First-principles data

Calculations on substitutional Fe on the Ga site at the As-core 30° Shockley partial in GaAs (F-43m, #216) (Burgers vector 1/6⟨112⟩, line along ⟨110⟩, glide plane (111), core structure: glide set, with its core atoms paired along the line, one defect per 16.0 Å of line) with dielectric-dependent r²SCAN hybrid on r²SCAN geometries (remark: the same calculation in r2SCAN missed its lab check in Si; includes the potential of a charged line, which depends on the cell) yield a defect–dislocation interaction energy at defect charge q = -1, with attraction counted as positive of 0.56 eV.
Calculations on the reaction AlCl3 → AlCl2* + Cl* at a full inhibitor layer of aniline (bound by aniline → C6H6N* + ½ H2; 2.0 per nm²) on bare W(110) (1.48 nm² cell, gas at 10 Pa) with transition-state theory on rev-vdW-DF2//r²SCAN+rVV10 (remark: not checked against measurements; with estimated vibrations) yield an Arrhenius E<sub>a</sub> of the reaction from the adsorbed state at 250 °C of 0.32 eV, a base-10 logarithm of the unimolecular rate constant from the adsorbed state in s⁻¹ at 250 °C of 10.0, a decadic logarithm of the reverse reaction rate constant, k in s⁻¹, at 250 °C of 8.7 and a log10 of the forward turnover frequency in s⁻¹ at 250 °C, neglecting the reverse reaction of 4.3.
Calculations on the reaction C6H6N* + H2 → aniline + H* at a full inhibitor layer of aniline (bound by aniline + OH* → C6H6N* + H2O; 4.2 per nm²) on Cu<sub>2</sub>O(100) with a bridging OH density of 5.6 nm⁻², as a model of the native oxide on Cu (10 Pa gas pressure, 1.43 nm² cell) with transition-state theory on HSE06-D3(BJ)//r²SCAN+rVV10 (remark: r2SCAN+rVV10 missed its lab check on layers' densities and losses; a higher saddle may lie on the way; a lower path may exist) yield a common logarithm of the net per-site reaction rate in s⁻¹ at 150 °C, competition from other reactions ignored of -16.4, a common logarithm of the net per-site reaction rate in s⁻¹ at 250 °C, competition from other reactions ignored of -12.7, a common logarithm of the net per-site reaction rate in s⁻¹ at 350 °C, competition from other reactions ignored of -10.1 and a common logarithm of the net per-site reaction rate in s⁻¹ at 450 °C, competition from other reactions ignored of -8.2.
Calculations on the reaction C4H11O3Si* + H* → Si(nBu)(OH)3 at a full inhibitor layer of butyltrihydroxysilane (bound by Si(nBu)(OH)3 + OH* → SiC4H11O3* + H2O; 3.6 per nm²) on amorphous Al<sub>2</sub>O<sub>3</sub> with 7.2 OH/nm² (1.11 nm² supercell) with transition-state theory on optB88-vdW//r²SCAN+rVV10 (remark: r2SCAN+rVV10 missed its lab check on layers' densities and losses; one patch of a glass that a learned potential made; the slab has a lower form; with estimated vibrations) yield an Arrhenius activation energy of the forward reaction at 250 °C of 0.89 eV, a log10 of the forward rate constant in s⁻¹ at 250 °C of 4.3, a decadic logarithm of the reverse reaction rate constant, k in s⁻¹, at 250 °C of 12.2, a k<sub>B</sub> T² d ln k<sub>des</sub>/dT for the gaseous product at 250 °C of 2.16 eV and a lg(k<sub>des</sub>/s⁻¹) for gaseous product desorption, T = 250 °C of -1.1.
Calculations on Mo(C6H6)2 adsorbed on a full inhibitor layer of acetic acid (bound by AcOH → C2H3O2* + ½ H2; 5.6 per nm²) on clean TiN(100) (10 Pa gas pressure, 1.78 nm² cell) with transition-state theory on optB88-vdW//r²SCAN+rVV10 (remark: not checked against measurements; a structure isn't fully relaxed; with estimated vibrations) yield a log10 θ<sub>mol</sub>,eq (fractional, non-reactive) at 250 °C of -6.8.
With hybrid DFT (HSE06), we obtain for a gallium-for-aluminum substitution (Ga<sub>Al</sub>) in B3 AlP an only stable charge state of 0.00 e.
Calculations on a Zn atom (bonded to 4 O; 3.25 Å from the defect) at an O vacancy holding two H (charge +2; as one H on metal and a hydroxyl; the missing O was bonded to 2 In and 1 Zn; nearest metals In at 2.0 Å, In at 2.1 Å, Zn at 2.3 Å, In at 3.2 Å and Zn at 3.3 Å) in amorphous oxide with a metal composition of In:Ga:Zn = 5:1:3 with HSE06 on r²SCAN geometries (remark: such values missed their lab check; a learned potential made the glass) yield a ⁶⁷Zn NQCC (C_Q) of -18.7 MHz.
With HSE06-D3//r²SCAN+rVV10, we obtain for C2H6 adsorbed on α-cristobalite SiO2(101) with 4.9 single silanols per nm² (coverage 0.61 per nm², intact) (remark: the same calculation in r2SCAN+rVV10 missed its lab check) an adsorbate binding energy E<sub>b</sub> (more negative = stronger binding) of -0.26 eV.
Calculations on polar orthorhombic (Pca21) HfO2 with Zr on 50% of the cation sites (stress-free, one quasi-random Hf16Zr16O64 cell, lowest unconstrained path found for polarization reversal in 32 formula units) with r²SCAN+rVV10 yield a volume per cation at the transition state of 33.21 Å^3 and a calculated band gap (at the transition state) of 4.5 eV.
Calculations on CCHCHC(C)C(a) → CCHCHCC(a) + C(a) on the ruthenium (10-15) surface with rev-vdW-DF2 (remark: not checked against measurements) yield a reaction energy for separately adsorbed reactants and products of -0.98 eV.
Calculations on the reaction SiI* + H* → HI* + Si* on Mo(321) with r²SCAN+rVV10//rev-vdW-DF2 (remark: not checked against measurements) yield a reaction energy for separately adsorbed reactants and products of 0.28 eV.
With r²SCAN-D4/SMD//B3LYP-D4, we obtain for the cleavage of the Zn–O bond in the Zn(OH)(H<sub>2</sub>O)<sub>2</sub>–OZn(OH)(H<sub>2</sub>O)<sub>2</sub> cluster (a model of In, Ga, Zn or Sn oxide, e.g. IGZO or ITO) by aqueous OH⁻ (microsolvated by 3 additional H2O, c(etchant) = 1 mol/L, bond hydrolysis) (remark: this method missed its lab check; the metal has fewer neighbors than in many solids, so may react far more easily than its film; the metal may hold too few waters; ωB97M-V's barriers on metals are below measured ones; forms with a further bridge, which can be much lower, were left out) an overall free-energy barrier ΔG‡ (25 °C, largest climb from the reactants or any earlier minimum) of 40.9 kJ mol⁻¹ and a log10 of the Eyring rate constant per bond (s⁻¹) at 25 °C and 1 M etchant of 5.6.
Calculations on an O atom (neighbours Ga at 1.85 Å (which has 4 O), In at 2.08 Å (5 O), In at 2.19 Å (4 O); 3.0 Å from the defect) at an O vacancy holding one H (charge 0; as H on metal; the missing O was bonded to 2 In and 1 Ga; nearest metals In at 1.9 Å, Ga at 2.0 Å, In at 2.2 Å, Zn at 3.9 Å and Zn at 3.9 Å) in low-density amorphous InGaZnO<sub>4</sub> (5.53 g/cm³) with HSE06 on r²SCAN geometries (remark: a learned potential made the glass; this form is never the stable one in HSE06) yield a s contribution to the local spin moment in the PAW sphere of 0.008 electrons and an atomic p spin population (PAW sphere) of 0.048 electrons.
With r²SCAN on r²SCAN+rVV10 geometries, we obtain for the adsorbed product of the step N-H* + SiMe3(NMe2) → N-SiMe3* + HNMe2 on Si(100)-(2×1) with every dimer capped by one NH<sub>2</sub> and one H, the NH<sub>2</sub> groups aligned on one side of the row (areal coverage of 0.85 per square nanometer) (remark: the product may have lower forms) a vacuum-level shift upon adsorption (vs. the adsorbate-free surface) of -0.11 eV.
With RPBE//rev-vdW-DF2, we obtain for the decomposition of surface-bound COOH to surface-bound CO<sub>2</sub> and hydrogen adatom on Co(0001) a forward barrier E<sub>a</sub>,fwd, referenced to the adsorbed reactant of 0.99 eV.
With LC-ωPBE-D3(BJ)/SMD//B3LYP-D4 with no outer waters and a literature proton hydration energy, we obtain for [RuF₃(H₂O)₃] = [RuF₃(OH)(H₂O)₂]⁻ + H⁺ in aqueous solution (remark: the same calculation in ωB97M-V/SMD missed its lab check; the method's mean absolute error on like measurements is 4.1 log units) a pK_a at 25 °C of 8.0.